Task: estimate the ωB97X-D3(BJ) result for gaseous Ga(NHMe)⁺ (doublet, cation of: (methylamido)gallium).
Answer: internuclear separation R(Ga–N) 2.239 angstrom

Q: What does ωB97X-D3(BJ) give for gaseous Ga(NEtMe)2⁺ (singlet, cation of: bis(ethylmethylamido)gallium)?
A: The Ga(center)–N(ligand) distance is 1.750 angstrom and the N–Ga–N angle is 176 deg.

Task: estimate the B3LYP-D4/C-PCM result for the first transition state in the aqueous cleavage of the Ga-N bond of Ga(OH)2(H2O)-NHGa(OH)2(H2O) (a cluster model of GaN) by HO2⁻ (keeping its O-O bond) (3 further explicit waters, etchant at 1 mol/L, a path on which the metal first binds the new group; at this point: Ga-O forms and H transfer).
Answer: d(Ga–N) for the bond to the leaving group 2.000 angstrom, imaginary frequency (absolute value) 618 cm^-1, forming Ga–O bond distance 2.088 angstrom and angle between the forming bond and the leaving-group bond 106 deg

Task: estimate the B3LYP-D4/C-PCM result for the first intermediate in the aqueous cleavage of the Ga-N bond of Ga(OH)2(H2O)-NHGa(OH)2(H2O) (a cluster model of GaN) by two HF (3 further explicit waters, etchant at 1 mol/L, its parts already together, a path on which the metal first binds the new group; at this point: with the bond whole and a new group other than water on the metal).
Answer: d(Ga–N) for the bond to the leaving group 1.946 angstrom, new Ga–F bond length 1.817 angstrom and bond angle between the newly attached and departing groups 110 deg